We ran PET-OMAD-S (machine-learned potential) on Ti3P2Se3 (P-62m, #189) and found that its formation energy from the elements is -0.8 eV atom⁻¹.